Simulation summary

HISS run on Zr4AgIn (space group P2/m, no. 10) finished: volume = 22 Å^3/atom
r2SCAN run on Sr2YAgS4 (space group P2/m) finished: mean clamped-ion dielectric constant = 5.399, static refractive index n(0) averaged over directions = 2.324
PET-OMAD-S+D3(BJ) (machine-learned potential) run on BaAgSeF (space group P4/nmm, no. 129), +1% uniaxial deformation along [100] finished: E_strain = 0.447 meV per atom, stress along the uniaxial loading direction (positive for tension) = 0.697 GPa
MACE-MPA-0+D3(BJ) (machine-learned potential) run on Ba3Sc4O9 (space group R-3, no. 148) finished: shear modulus (VRH average) = 66.28 GPa, modulus of elasticity (Hill average) = 169.1 GPa, ν_H = 0.275, polycrystalline P-wave velocity = 6.378 km s⁻¹, transverse elastic wave velocity in the polycrystal = 3.551 km s⁻¹, Debye characteristic temperature from elastic data = 482.5 K
PBEsol run on Cs2CaCd2S4 (space group C2/m, no. 12) finished: transverse elastic wave velocity in the polycrystal = 1.947 km s⁻¹, Debye characteristic temperature from elastic data = 212.4 K
PET-OMat-S (machine-learned potential) run on Ti2NiH2 (space group I4/mmm, no. 139) finished: volume = 10 Å^3/atom
SevenNet-0 (machine-learned potential) run on Y3Ru2Ni (space group P4/mmm, no. 123) finished: volume = 20 Å^3/atom
PET-MAD-S 1.6 (machine-learned potential) run on MgInAlO4 (space group Imma, no. 74) finished: shear modulus (VRH average) = 79.42 GPa, modulus of elasticity (Hill average) = 204.8 GPa, ν_H = 0.289, polycrystalline P-wave velocity = 7.383 km s⁻¹, transverse elastic wave velocity in the polycrystal = 4.019 km s⁻¹, Debye characteristic temperature from elastic data = 598.4 K
LDA run on 4H-tin disulfide (space group P63mc, no. 186), P = 6 GPa finished: volume = 19 Å^3/atom
r2SCAN run on AlPdGa (space group P-6m2, no. 187) finished: formation energy per atom = -0.3 eV/atom
r2SCAN+D3(BJ) run on As2OSe2 (space group C2/m, no. 12) finished: average As-site bond length (first coordination sphere) = 2.410 Å
HSE06+D3(BJ) run on Nb2Se (space group P4/nmm, no. 129) finished: formation energy per atom = -0.7 eV/atom
vdW-DF-cx run on Co4Ti3Fe (space group Im-3m, no. 229) finished: net magnetic moment μ = 0.6 Bohr magnetons per atom
SevenNet-l3i5 (machine-learned potential) run on Mo3W3Pt2 (space group R32), on the lattice of Ta3Mo3Pt2 (remark: without LO-TO splitting) finished: highest phonon wavenumber at q = 0 (without LO–TO splitting) = 203 1/cm
r2SCAN run on MgTaCu2 (space group Fm-3m, no. 225) finished: DOS within ~0.2 eV of E_F = 0.457 states/eV per atom, average Fermi velocity = 5.139 10⁵ m/s, shear modulus (VRH average) = 64.93 GPa, modulus of elasticity (Hill average) = 169.1 GPa, elastic modulus C11 = 193.1 GPa, elastic modulus C12 = 117.5 GPa
CHGNet 0.3.0 (machine-learned potential) run on ordered Pd4Te0.5S0.5 (space group P-4, no. 81), -2.4% (001) biaxial strain, out-of-plane dimension fixed finished: E_strain = 20.52 meV per atom, mean biaxial stress (tension positive) = -8.799 GPa